Simulation summary

Formula  Space group  Theory  Density of states within about 0.2 eV of the Fermi energy [states/eV per atom]  Free-carrier plasma energy averaged over all directions [eV]  Drude plasma frequency for light polarized in the basal plane [eV]  Free-carrier plasma energy in the c direction [eV]  Bulk resistivity × MFP, directional mean [10⁻¹⁶ Ω m²]  Basal-plane resistivity scaling figure of merit (ρ0λ) [10⁻¹⁶ Ω m²]
tetragonal MoZr  P4/nmm  r2SCAN+D3(BJ)-ATM  0.960  5.354  5.749  4.461  8.760  7.514